Sn4Ge2Se3Te3 (P2/m, monoclinic) (+1% biaxial strain in the (001) plane, other dimensions held) was studied in DFT-PBEsol, where its calculated band-gap energy equals 0.00 eV.
ordered In0.25Sc0.25Al0.5N (P3m1, trigonal) (on the lattice of InGaAl2N4) was studied in evGW0@r2SCAN, where its calculated band-gap energy equals 3.02 eV.
Within TPSS, CaMgPH (R-3m, rhombohedral) is found to have a calculated band-gap energy of 1.43 eV.
Within HSEsol, CdSn3S3Te (R3m, rhombohedral) is found to have a calculated band-gap energy of 1.14 eV.
Within DFT-HSE06, CaRh3Ge2 (P6/mmm) (-2% uniaxial strain along [0001]) is found to have a calculated band-gap energy of 0.00 eV.
Within r2SCAN+D4, C30H18 (C2/c, monoclinic) (at 8 GPa) is found to have a calculated band-gap energy of 0.91 eV.
MnCo2Sn (Fm-3m) (+3% uniaxial strain along [110]) was studied in DFT (LDA), where its calculated band-gap energy equals 0.00 eV.
Within LC-ωPBE, SiSSe (P2_1/c, monoclinic) (-1% uniaxial strain along [001]) is found to have a calculated band-gap energy of 8.83 eV.
Within HSE06+D3, C3S2 (Cmce, orthorhombic) (+1.5% shear strain between [100] and [010]) is found to have a calculated band-gap energy of 2.86 eV.
Sn3Bi6SbAs2 (C2/m, monoclinic) was studied in DFT-HSE06, where its calculated band-gap energy equals 0.00 eV.
NiCo4Ga3 (P4/mmm, tetragonal) was studied in SOGGA11, where its calculated band-gap energy equals 0.00 eV.
Rb2SiSb2 (Ibam, orthorhombic) (+0.5% biaxial strain in the (010) plane) was studied in DFT-HSE06, where its calculated band-gap energy equals 1.18 eV.
CrAl (Pm-3m, cubic) was studied in DFT (LDA), where its calculated band-gap energy equals 0.00 eV.
ordered WSe1.5Te0.5 (R3m, rhombohedral) was studied in DFT-HSE06, where its calculated band-gap energy equals 1.18 eV.
As measured, MgTiO3 (R-3) has a band gap of 3.7 eV (298 K). orthorhombic perovskite MgTiO3 was studied in mBEEF, where its calculated band-gap energy equals 2.93 eV.
AuAg (P4/nmm, tetragonal) was studied in HSEsol, where its calculated band-gap energy equals 0.00 eV.